* orthorhombic YAgSi (010) (space group #62), 8.3 Å film: DFT-r2SCAN mean distance to the closest neighbouring atom 2.664 Å, distance between the top and bottom atomic planes of the slab 6.733 Å, shortest interatomic distance d_min 2.504 Å
* monoclinic VNi2Te3 (space group #11), isolated sheet, 2 layers: r²SCAN+D3(BJ) mean distance to the closest neighbouring atom 2.489 Å, vertical height h between the lowest and highest atoms 10.52 Å, mean interlayer distance 6.800 Å
* tetragonal SrGeN2 (110) (space group #122), 8.0 Å film: DFT-HSE06 mean distance to the closest neighbouring atom 1.991 Å, distance between the top and bottom atomic planes of the slab 6.812 Å, shortest interatomic distance d_min 1.741 Å
* monoclinic CaPS3 (space group #12), isolated sheet, 1 layer: rev-vdW-DF2 mean distance to the closest neighbouring atom 2.205 Å, vertical height h between the lowest and highest atoms 3.391 Å, length of lattice vector a 6.513 Å
* PtSnTe (space group Pca21), (100) surface, 13.0 Å film: DFT-r2SCAN mean distance to the closest neighbouring atom 2.638 Å, distance between the top and bottom atomic planes of the slab 11.56 Å, shortest interatomic distance d_min 2.553 Å
* Fe5Pt5Pd2, (100) film, about 12 Å thick (on the ordered crystal's own axes), with Co for the outermost Fe: DFT-PBEsol mean distance to the closest neighbouring atom 2.534 Å, vertical height h between the lowest and highest atoms 10.62 Å, substituent–host NN distance in the slab 2.337 Å
* tetragonal Ti2NiAl (100) (space group #139), 4.1 Å film: DFT-r2SCAN mean distance to the closest neighbouring atom 2.450 Å, distance between the top and bottom atomic planes of the slab 2.013 Å, shortest interatomic distance d_min 2.350 Å
* KGeNO (space group Pca21), (100) surface, 5.7 Å film: DFT-HSE06 mean distance to the closest neighbouring atom 1.963 Å, distance between the top and bottom atomic planes of the slab 5.266 Å, shortest interatomic distance d_min 1.700 Å
* tetragonal CoAgAl2 (100) (space group #119), 5.5 Å film: DFT-r2SCAN mean distance to the closest neighbouring atom 2.512 Å, distance between the top and bottom atomic planes of the slab 4.022 Å, shortest interatomic distance d_min 2.366 Å
* trigonal V2Ru (11-20) (space group #164), 8.4 Å film: DFT-r2SCAN mean distance to the closest neighbouring atom 2.501 Å, distance between the top and bottom atomic planes of the slab 6.266 Å, shortest interatomic distance d_min 2.461 Å
* Zr2FeSi2 (space group P4/mbm), (100) surface, 12.3 Å film: DFT-r2SCAN mean distance to the closest neighbouring atom 2.483 Å, distance between the top and bottom atomic planes of the slab 11.45 Å, shortest interatomic distance d_min 2.281 Å
* orthorhombic Mg2Cd2ZnS5 (100) (space group #44), 8.0 Å film: DFT-HSE06 mean distance to the closest neighbouring atom 2.395 Å, distance between the top and bottom atomic planes of the slab 6.881 Å, shortest interatomic distance d_min 2.301 Å
* monoclinic Bi3GaO6 (001) (space group #14), 12.2 Å film: DFT-PBEsol mean distance to the closest neighbouring atom 2.070 Å, distance between the top and bottom atomic planes of the slab 11.92 Å, shortest interatomic distance d_min 1.908 Å
* half-Heusler ZrNiGe (110), 4.1 Å film: DFT-r2SCAN mean distance to the closest neighbouring atom 2.380 Å, distance between the top and bottom atomic planes of the slab 2.084 Å, shortest interatomic distance d_min 2.319 Å
* NiAs-type TiSe (11-20) (space group #194), 8.4 Å film: DFT-r2SCAN mean distance to the closest neighbouring atom 2.503 Å, distance between the top and bottom atomic planes of the slab 7.244 Å, shortest interatomic distance d_min 2.408 Å
* rhombohedral Cr2HfVN4 (11-20) (space group #160), 7.6 Å film: DFT-r2SCAN (remark: doubtful) mean distance to the closest neighbouring atom 2.001 Å, distance between the top and bottom atomic planes of the slab 6.311 Å, shortest interatomic distance d_min 1.856 Å
* orthorhombic SrMg5Pd2 (010) (space group #71), 12.2 Å film: DFT-r2SCAN mean distance to the closest neighbouring atom 2.748 Å, distance between the top and bottom atomic planes of the slab 11.01 Å, shortest interatomic distance d_min 2.593 Å
* rhombohedral MgCdHg2Te4 (11-20) (space group #160), 4.6 Å film: DFT-HSE06 mean distance to the closest neighbouring atom 2.744 Å, distance between the top and bottom atomic planes of the slab 2.829 Å, shortest interatomic distance d_min 2.717 Å
* monoclinic Bi3Sb2Te2 (100) (space group #12), 14.4 Å film: DFT-r2SCAN mean distance to the closest neighbouring atom 3.009 Å, distance between the top and bottom atomic planes of the slab 12.41 Å, shortest interatomic distance d_min 2.917 Å
* rhombohedral Zr2Nb2C3 (11-20) (space group #166), 4.8 Å film: DFT-r2SCAN mean distance to the closest neighbouring atom 2.125 Å, distance between the top and bottom atomic planes of the slab 3.336 Å, shortest interatomic distance d_min 2.082 Å
* tetragonal Ni4Si (110) (space group #87), 7.7 Å film: DFT-r2SCAN mean distance to the closest neighbouring atom 2.347 Å, distance between the top and bottom atomic planes of the slab 6.551 Å, shortest interatomic distance d_min 2.315 Å
* monoclinic SrN (001) (space group #12), 13.3 Å film: DFT-r2SCAN mean distance to the closest neighbouring atom 2.192 Å, distance between the top and bottom atomic planes of the slab 11.77 Å, shortest interatomic distance d_min 1.213 Å
* IrB (space group Pnma), (010) surface, 7.6 Å film: DFT-PBEsol mean distance to the closest neighbouring atom 2.062 Å, distance between the top and bottom atomic planes of the slab 5.650 Å, shortest interatomic distance d_min 2.036 Å
* tetragonal Ta5Nb3 (110) (space group #123), 4.6 Å film: DFT-r2SCAN mean distance to the closest neighbouring atom 2.680 Å, distance between the top and bottom atomic planes of the slab 2.383 Å, shortest interatomic distance d_min 2.661 Å
* trigonal Ga2TeSe (space group #156), isolated sheet, 3 layers: r²SCAN+D3(BJ) mean distance to the closest neighbouring atom 2.497 Å, vertical height h between the lowest and highest atoms 21.32 Å, mean interlayer distance 8.241 Å
* tetragonal Ta3Mo2 (110) (space group #139), 4.5 Å film: DFT-r2SCAN mean distance to the closest neighbouring atom 2.604 Å, distance between the top and bottom atomic planes of the slab 2.166 Å, shortest interatomic distance d_min 2.592 Å
* BaAg, (010) slab, about 10 Å thick, with Au for the outermost Ag: DFT-PBEsol mean distance to the closest neighbouring atom 3.054 Å, vertical height h between the lowest and highest atoms 7.424 Å, substituent–host NN distance in the slab 2.793 Å
* rhombohedral Ca4Pt3 (0001) (space group #166), 7.9 Å film: DFT-r2SCAN mean distance to the closest neighbouring atom 2.951 Å, distance between the top and bottom atomic planes of the slab 5.953 Å, shortest interatomic distance d_min 2.932 Å
* tetragonal CaY2As2 (100) (space group #127), 7.8 Å film: DFT-r2SCAN mean distance to the closest neighbouring atom 2.800 Å, distance between the top and bottom atomic planes of the slab 6.111 Å, shortest interatomic distance d_min 2.775 Å
* Y4Zn3Sn (space group R-3m), (10-10) surface, 7.3 Å film: DFT-r2SCAN mean distance to the closest neighbouring atom 2.994 Å, distance between the top and bottom atomic planes of the slab 5.866 Å, shortest interatomic distance d_min 2.899 Å
* trigonal Fe6Co5Ni (10-10) (space group #164), 3.4 Å film: DFT-PBEsol mean distance to the closest neighbouring atom 2.254 Å, distance between the top and bottom atomic planes of the slab 2.225 Å, shortest interatomic distance d_min 2.170 Å
* trigonal ZrP2O6F2 (space group #164), isolated sheet, 1 layer: HSE06+D3 mean distance to the closest neighbouring atom 1.561 Å, vertical height h between the lowest and highest atoms 6.281 Å, length of lattice vector a 5.426 Å